Simulation summary

Mo at the Σ11 (113)[11̄0] symmetric tilt grain boundary in fcc Rh, 1.19 solute atoms/nm² / RPBE (remark: the same calculation in r2SCAN missed its lab check; the solute's site lies off the boundary plane) / solute segregation energy from its most stable site in bulk Rh to the most favourable segregation site (negative for exothermic segregation): -0.01 eV
interfacial diffusion of P along the Ti-terminated Rh(111)–TiN(111) coincidence boundary, periodic interface cell with 16:13 surface cells, 13.9° between the lattices, TiN strain -0.4% × -0.4% / RPBE (remark: the same calculation in r2SCAN missed its lab check; an idealized interface; may depend on the cell's width) / ΔE_seg (reference: most stable solute site in bulk Rh, negative = segregation favored): -0.62 eV